First-principles data

Q: What does BLYP give for L12 Ag₃Au (on the lattice of Ag3In)?
A: The calculated VBM–CBM gap is 0.00 eV.

Task: estimate the GGA-PBEsol result for ordered Ge₀.₂₅Si₀.₇₅ in P3m1 (-1.6% biaxial strain in the (0001) plane).
Answer: lowest zone-centre optic mode frequency (negative when imaginary) 78.99 cm^-1, average κL at 300 K 55.96 W/(m K), in-plane (⊥ c) lattice thermal conductivity at 300 K 63.85 W/(m K) and orientation-averaged phonon thermal conductivity at 300 K for isotopically pure material 63.07 W/(m K)
When Ge0.25Si0.75 (alloy, amorphous) is measured, the thermal conductivity is 0.76 W/(m K) (298 K, sputtered film, out-of-plane).